amorphous InGaZnO4 of low density (5.24 g/cm³), nearest metal to an H on metal at an O vacancy holding one H (charge +1) by r²SCAN (remark: such values missed their lab check; a learned potential made the glass; some sites aren't minima in HSE06; some sites include a lasting rearrangement of the glass) => magnitude of the strongest ⁷¹Ga NMR quadrupolar coupling C_Q among 13 such Ga sites 23.6 MHz, standard deviation (1σ) of the magnitude of the ⁷¹Ga quadrupolar coupling constant C_Q over 13 sites where that atom is Ga 5.2 MHz
amorphous 1:1:2 indium-gallium-zinc oxide, metal atom (of those within 4 Å) whose 1s level changes most at an O vacancy (charge +2) by r²SCAN (remark: such values missed their lab check; a learned potential made the glass; some sites aren't minima in HSE06; most sites include a lasting rearrangement of the glass) => gallium-71 quadrupolar coupling magnitude C_Q averaged across 4 sites where the atom is gallium 37.6 MHz, lowest absolute value of e²qQ/h (C_Q) for ⁷¹Ga among 4 such sites occupied by gallium 24.8 MHz, magnitude of the strongest ⁷¹Ga NMR quadrupolar coupling C_Q among 4 such Ga sites 61.9 MHz, standard deviation (1σ) of the magnitude of the ⁷¹Ga quadrupolar coupling constant C_Q over 4 sites where that atom is Ga 17.0 MHz
amorphous In-Ga-Zn oxide (In:Ga:Zn = 1:4:1), nearest metal to an H on metal at an O vacancy holding one H (charge -1; with two electrons trapped on metals) by r²SCAN (remark: such values missed their lab check; a learned potential made the glass; some sites may ionize in a larger cell; some sites include a lasting rearrangement of the glass; most sites are probably less stable than at charge +1) => gallium-71 quadrupolar coupling magnitude C_Q averaged across 6 sites where the atom is gallium 25.9 MHz, lowest absolute value of e²qQ/h (C_Q) for ⁷¹Ga among 6 such sites occupied by gallium 13.1 MHz, magnitude of the strongest ⁷¹Ga NMR quadrupolar coupling C_Q among 6 such Ga sites 38.8 MHz, standard deviation (1σ) of the magnitude of the ⁷¹Ga quadrupolar coupling constant C_Q over 6 sites where that atom is Ga 10.1 MHz, size of the quadrupole coupling C_Q of ⁷¹Ga (mean over the 3 sites where it's bonded to 3 O and 1 H) 26.7 MHz, size of the quadrupole coupling C_Q of ⁷¹Ga (mean over the 3 sites where it's bonded to 4 O and 1 H) 25.0 MHz
amorphous 2:1:1 indium-gallium-zinc oxide, nearest metal to an H on metal at an O vacancy holding one H (charge -1; with two electrons trapped on metals) by LAK on r²SCAN geometries (remark: such values missed their lab check; a learned potential made the glass; most sites may ionize in a larger cell; some sites aren't minima in HSE06; some sites include a lasting rearrangement of the glass; most sites are probably less stable than at charge +1) => gallium-71 quadrupolar coupling magnitude C_Q averaged across 6 sites where the atom is gallium 20.8 MHz, lowest absolute value of e²qQ/h (C_Q) for ⁷¹Ga among 6 such sites occupied by gallium 13.5 MHz, magnitude of the strongest ⁷¹Ga NMR quadrupolar coupling C_Q among 6 such Ga sites 27.9 MHz, standard deviation (1σ) of the magnitude of the ⁷¹Ga quadrupolar coupling constant C_Q over 6 sites where that atom is Ga 5.8 MHz
amorphous Ga₂O₃, nearest metal to an H on metal at an O vacancy holding one H (charge +1) by LAK on r²SCAN geometries (remark: such values missed their lab check; a learned potential made the glass; some sites include a lasting rearrangement of the glass) => gallium-71 quadrupolar coupling magnitude C_Q averaged across 12 sites where the atom is gallium 19.7 MHz, lowest absolute value of e²qQ/h (C_Q) for ⁷¹Ga among 12 such sites occupied by gallium 6.7 MHz, magnitude of the strongest ⁷¹Ga NMR quadrupolar coupling C_Q among 12 such Ga sites 30.4 MHz, standard deviation (1σ) of the magnitude of the ⁷¹Ga quadrupolar coupling constant C_Q over 12 sites where that atom is Ga 7.1 MHz, size of the quadrupole coupling C_Q of ⁷¹Ga (mean over the 5 sites where it's bonded to 3 O and 1 H) 21.1 MHz, size of the quadrupole coupling C_Q of ⁷¹Ga (mean over the 7 sites where it's bonded to 4 O and 1 H) 18.8 MHz
amorphous 2:1:2 indium-gallium-zinc oxide, metal with a share of the trapped electrons at an O vacancy (charge 0) by LAK on r²SCAN geometries (remark: such values missed their lab check; a learned potential made the glass; some sites may ionize in a larger cell) => magnitude of the strongest ⁷¹Ga NMR quadrupolar coupling C_Q among 11 such Ga sites 34.6 MHz, standard deviation (1σ) of the magnitude of the ⁷¹Ga quadrupolar coupling constant C_Q over 11 sites where that atom is Ga 6.5 MHz, size of the quadrupole coupling C_Q of ⁷¹Ga (mean over the 8 sites where it's bonded to 3 O) 18.8 MHz, size of the quadrupole coupling C_Q of ⁷¹Ga (mean over the 3 sites where it's bonded to 4 O) 23.1 MHz